DFT results

PET-OMat-S (machine-learned potential) run on K-Mg-Zn-Bi compound KMgZn3Bi3 (space group R3m) finished: elastic Debye temperature = 134.3 K
PBEsol run on Ti2Au2AlTl (space group P-4m2) finished: elastic Debye temperature = 265.2 K